crystal & space group & method & result \\
\hline
MoRu$_{6}$Al$_{5}$ & Cmmm & r²SCAN & mean Mo Bader volume 12.6 Å3; mean Ru Bader volume 20.7 Å3; mean Al Bader volume 5.1 Å3 \\
Ca3Ag6Ga5 & Pmmn & r²SCAN & mean Ca Bader volume 14.2 Å3; mean Ag Bader volume 22.9 Å3; mean Ga Bader volume 20.0 Å3 \\
Rb$_{2}$AgInF$_{6}$ & Fm$\bar{3}$m & r²SCAN & mean Rb Bader volume 26.5 Å3; mean Ag Bader volume 18.4 Å3; mean In Bader volume 10.9 Å3; mean F Bader volume 15.8 Å3 \\
Sc$_{2}$Ni & Fd$\bar{3}$m & r²SCAN & mean Sc Bader volume 13.5 Å3; mean Ni Bader volume 24.9 Å3 \\
Hg3ZrS2Cl6 & P-3m1 & r2SCAN+rVV10 & mean Hg Bader volume 22.9 Å3; mean Zr Bader volume 11.6 Å3; mean S Bader volume 27.4 Å3; mean Cl Bader volume 31.6 Å3 \\
Sc$_{4}$MgGe$_{4}$ & Pnma & r²SCAN & mean Sc Bader volume 12.1 Å3; mean Mg Bader volume 6.1 Å3; mean Ge Bader volume 29.6 Å3 \\
ZrCuIn2 & P4/mmm & r²SCAN & mean Zr Bader volume 16.1 Å3; mean Cu Bader volume 17.3 Å3; mean In Bader volume 22.1 Å3 \\
LaRu$_{2}$Zn$_{3}$ & P6/mmm & r²SCAN & mean La Bader volume 21.2 Å3; mean Ru Bader volume 18.7 Å3; mean Zn Bader volume 14.7 Å3 \\
Hf5N4 & I4/m & r²SCAN & mean Hf Bader volume 13.6 Å3; mean N Bader volume 12.0 Å3 \\
TiPdZn & P6$_{3}$/mmc & r²SCAN & mean Ti Bader volume 11.0 Å3; mean Pd Bader volume 19.8 Å3; mean Zn Bader volume 13.5 Å3 \\
Sc$_{2}$InC & R$\bar{3}$m & r²SCAN & mean Sc Bader volume 11.2 Å3; mean In Bader volume 33.6 Å3; mean C Bader volume 18.0 Å3 \\
Mg$_{2}$InSn$_{2}$ & Cmmm & r²SCAN & mean Mg Bader volume 7.9 Å3; mean In Bader volume 35.5 Å3; mean Sn Bader volume 38.5 Å3 \\
Ba2CePoO6 & R-3 & r²SCAN & mean Ba Bader volume 24.3 Å3; mean Ce Bader volume 15.4 Å3; mean Po Bader volume 15.2 Å3; mean O Bader volume 15.2 Å3 \\
CaLa$_{2}$GaN & P4/mmm & r2SCAN+rVV10 & mean Ca Bader volume 14.8 Å3; mean La Bader volume 24.9 Å3; mean Ga Bader volume 42.9 Å3; mean N Bader volume 16.0 Å3 \\
NaMn$_{2}$Cr$_{3}$S$_{8}$ & R3m & r²SCAN & mean Na Bader volume 8.8 Å3; mean Mn Bader volume 12.1 Å3; mean Cr Bader volume 9.9 Å3; mean S Bader volume 25.4 Å3 \\
Pd2Zn5 & C2/c & r²SCAN & mean Pd Bader volume 17.3 Å3; mean Zn Bader volume 12.7 Å3 \\
BaYbSi$_{4}$N$_{7}$ & P6$_{3}$mc & r²SCAN & mean Ba Bader volume 21.6 Å3; mean Yb Bader volume 12.1 Å3; mean Si Bader volume 3.4 Å3; mean N Bader volume 15.3 Å3 \\
SrPa$_{2}$S$_{6}$ & P$\bar{3}$1m & r2SCAN+rVV10 & mean Sr Bader volume 20.3 Å3; mean Pa Bader volume 18.7 Å3; mean S Bader volume 32.9 Å3 \\
La$_{3}$Ni$_{9}$Si$_{2}$ & Immm & r²SCAN & mean La Bader volume 21.4 Å3; mean Ni Bader volume 14.5 Å3; mean Si Bader volume 15.0 Å3 \\
Sr$_{2}$Pt$_{4}$GaSn$_{3}$ & P$\bar{4}$m2 & r²SCAN & mean Sr Bader volume 18.9 Å3; mean Pt Bader volume 26.9 Å3; mean Ga Bader volume 16.6 Å3; mean Sn Bader volume 20.7 Å3 \\
AgUVO$_{6}$ & P2$_{1}$/c & r²SCAN & mean Ag Bader volume 20.6 Å3; mean U Bader volume 14.1 Å3; mean V Bader volume 7.1 Å3; mean O Bader volume 14.8 Å3 \\
Na3CePa2Te6 & C2/m & r2SCAN+rVV10 & mean Na Bader volume 10.0 Å3; mean Ce Bader volume 23.1 Å3; mean Pa Bader volume 24.5 Å3; mean Te Bader volume 47.5 Å3 \\
MnCoSn & Pmmn & r²SCAN & mean Mn Bader volume 12.3 Å3; mean Co Bader volume 14.1 Å3; mean Sn Bader volume 20.1 Å3 \\
PtAu$_{2}$Sn$_{3}$ & R$\bar{3}$c & r²SCAN & mean Pt Bader volume 23.4 Å3; mean Au Bader volume 23.0 Å3; mean Sn Bader volume 20.6 Å3 \\